Computed values

| Compound | Space group | Case | Method | Calculated Eg [eV] | experiment |
|---|---|---|---|---|---|
| PdHF6 | C2/m | +1.5% biaxial strain in the (001) plane | r²SCAN | 0.0 | - |
| A15 V3Sb | Pm-3n | - | r²SCAN | 0.0 | band gap 0 eV (A15, a metal, no gap) |
| Mg2ZnAl | P6_3/mmc | - | AM05 | 0.0 | - |
| In5N2Sb3 | Imm2 | - | optB88-vdW | 0.0 | - |
| CdPb4S5 | I4/mmm | -2% uniaxial strain parallel to [100] | GGA-PBEsol | 0.3 | - |
| VTi4S6Se4 | P3m1 | at the lattice parameters of VSn4S6Se4 | PBEsol+DMFT | 0.0 | - |
| KBaP | F-43m | - | AM05 | 1.2 | - |
| alpha-NbO2 | - | at 6 GPa | HSE | 1.5 | NbO2 (I41/a) at ambient pressure: band gap 0.88 eV |